Calculated properties

non-polar orthorhombic (Pbcn) Hf0.75Zr0.25O2 with Ca on 3.12% of the cation sites and compensating vacancies on 1.56% of the O sites, stress-free, one quasi-random Hf23Zr8CaO63 cell by PBEsol (remark: not checked against measurements) -> min(a<sub>pc</sub>, b<sub>pc</sub>, c<sub>pc</sub>) 4.952 angstrom, median of the three pseudocubic lattice parameters 5.199 angstrom, pseudocubic long-axis length 5.666 angstrom
MgO (Fm-3m), Re on Mg's site, charge +2, 3 unpaired electrons, no free-carrier scattering, 1e20 defects/cm³ by PBEsol (partly with r2SCAN force constants) + T-matrix and Boltzmann transport (remark: the same calculation in r2SCAN missed its lab check on dopants that give free carriers; the defect's scattering is probably a little low; leaves out scattering by the defect's spin or reorientation) -> κ<sub>L</sub> (300 K, defect IFC perturbation only) 47.7 W/(m·K)